Computed values

| Formula | Space group | Case | Theory | Remark | Result |
|---|---|---|---|---|---|
| LaRh2B2N | I4/mmm | (100) surface, 9.7 Å film | MS0 | - | density of states within about 0.2 eV of the Fermi energy 0.258 states/eV per atom |
| RuPrSi2 | P21/m, No. 11 | (010) facet, t_film = 4.1 Å | vdW-DF2 | - | density of states within about 0.2 eV of the Fermi energy 1.885 states/eV per atom; spin polarization near E_F 58.25 %; largest atomic spin magnetic moment 2.164 μ_B |
| RhFe5 | - | (100) surface slab, ~13 Å thick, outermost Fe replaced by Ni | HSE06 | - | density of states within about 0.2 eV of the Fermi energy 0.284 states/eV per atom; spin polarization near E_F -26.64 %; largest atomic spin magnetic moment 3.150 μ_B |
| Hf2Ni3CuAl2 | P3m1 | (11-20) surface, 8.2 Å film | PBEsol | - | density of states within about 0.2 eV of the Fermi energy 0.710 states/eV per atom |
| Sn2InPdBa | - | (100) surface slab, approximately 10 Å thick, indexed in the ordered unit cell, with Ga on the outermost In sites | HSE06 | - | density of states within about 0.2 eV of the Fermi energy 0.419 states/eV per atom |
| Ag5Al | Cmmm | - | HISS | - | density of states within about 0.2 eV of the Fermi energy 0.241 states/eV per atom |
| GaCuAu4 | Cmmm, No. 65 | (010) facet, t_film = 10.9 Å | AM05 | - | density of states within about 0.2 eV of the Fermi energy 0.348 states/eV per atom |
| InZr2 | P63/mmc, No. 194 | (10-10) facet, t_film = 8.7 Å | PBEsol | - | density of states within about 0.2 eV of the Fermi energy 1.454 states/eV per atom |
| Au3Sb2 | Pbam, No. 55 | (010) facet, t_film = 16.8 Å | HSE06 | doubtful | density of states within about 0.2 eV of the Fermi energy 0.334 states/eV per atom |
| Ni3B | I-4, No. 82 | (100) facet, t_film = 8.3 Å | r2SCAN | - | density of states within about 0.2 eV of the Fermi energy 0.826 states/eV per atom |
| La2AsSe | P4/mmm, No. 123 | (110) facet, t_film = 9.1 Å | r2SCAN | doubtful | density of states within about 0.2 eV of the Fermi energy 0.334 states/eV per atom |
| CuAg9 | P4/m, No. 83 | - | r2SCAN+SOC | - | density of states within about 0.2 eV of the Fermi energy 0.261 states/eV per atom |
| Pt2MgSi2 | C2/m, No. 12 | (010) facet, t_film = 6.8 Å | EV93 | - | density of states within about 0.2 eV of the Fermi energy 0.458 states/eV per atom |
| SnTi2 | - | (10-10) surface slab, around 8 Å in thickness | vdW-DF3-opt2 | - | density of states within about 0.2 eV of the Fermi energy 1.222 states/eV per atom |
| In2Sb2S3Te3 | Pm, No. 6 | 2D slab, thickness of 2 layers | LDA | - | density of states within about 0.2 eV of the Fermi energy 0.240 states/eV per atom |
| Se | Cmcm, No. 63 | (001) facet, t_film = 11.3 Å | PBEsol | doubtful | density of states within about 0.2 eV of the Fermi energy 0.339 states/eV per atom |
| CrHf2N3 | Immm, No. 71 | - | PBEsol | - | density of states within about 0.2 eV of the Fermi energy 0.305 states/eV per atom; spin polarization near E_F -24.68 %; Hill shear modulus 148.6 GPa; Hill Young's modulus E_H 375.2 GPa; largest atomic spin magnetic moment 2.146 μ_B; ν (Hill average) 0.262 |
| In4PdLa | Cmcm, No. 63 | (110) facet, t_film = 8.8 Å | HSE06 | - | density of states within about 0.2 eV of the Fermi energy 0.539 states/eV per atom |
| AlY3Se2 | Immm, No. 71 | - | PBEsol | - | density of states within about 0.2 eV of the Fermi energy 0.248 states/eV per atom; Hill shear modulus 42.09 GPa; Hill Young's modulus E_H 105.8 GPa; ν (Hill average) 0.256; longitudinal wave speed c_L in a polycrystal 4.971 km/s; polycrystalline transverse sound velocity 2.846 km/s |
| WMoPd4 | P4/mmm | (101) surface, 10.6 Å film | HSE06 | - | density of states within about 0.2 eV of the Fermi energy 0.555 states/eV per atom |
| Ga2Pt2Rh | P-3m1, No. 164 | (10-11) facet, t_film = 8.8 Å | mTASK | - | density of states within about 0.2 eV of the Fermi energy 0.435 states/eV per atom |
| Ru2Cr | C2/m, No. 12 | - | BEEF-vdW | - | density of states within about 0.2 eV of the Fermi energy 1.058 states/eV per atom |
| Zn3Cu2AuHf3 | P-62m, No. 189 | (10-10) facet, t_film = 12.0 Å | r2SCAN+SOC | - | density of states within about 0.2 eV of the Fermi energy 0.764 states/eV per atom |
| Mg2RhSi | P63/mmc | (11-20) surface, 10.4 Å film | PBEsol | - | density of states within about 0.2 eV of the Fermi energy 0.390 states/eV per atom |